First-principles data

1. Ba2AuP [R3m]: DFT (r2SCAN) electron effective mass 0.44 m₀
2. GeAs$_{2}$Te$_{4}$ [R$\bar{3}$m, rhombohedral], 2D sheet, 1 layer: DFT (LDA) electron effective mass 0.06 m₀